When RhCl(CO)_ads → RhCl_ads + CO_ads on the Rh(211) slab (areal density of preadsorbed CO = 5.6 nm⁻²) (periodic surface cell of 1.07 square nanometres) is calculated with RPBE//rev-vdW-DF2 (remark: an adsorbed state may be short-lived; the saddle has no imaginary mode on a rigid slab; the saddle is mainly another motion than the bond's breaking), the barrier height from the adsorbed reactant to the transition state is 0.18 eV. When the reaction H2* → 2 H* on Mo(321) precovered with 7.2 Br per nm² (1.11 nm² cell) is calculated with rev-vdW-DF2 (remark: this method missed its lab check on clean surfaces' barriers), the barrier height from the adsorbed reactant to the transition state is 0.10 eV, the Ea,rev (from separately adsorbed products) is 1.37 eV, the transition-state energy relative to the gas-phase reactant is -0.11 eV and the ΔEa,app (covered − clean), with gas-phase reference states is 0.29 eV.